DFT results

Crystal & Space group & System & Functional & Long-time d-shell moment in the paramagnet (maximum over sites) [μ_B] & Maximum instantaneous local moment of a d shell [μ_B] \\
\hline
FMg$_3$Nb$_2$O$_7$ & Cm, No. 8 & intermediate pair configuration & PBEsol+DMFT & 0.283 & 1.441 \\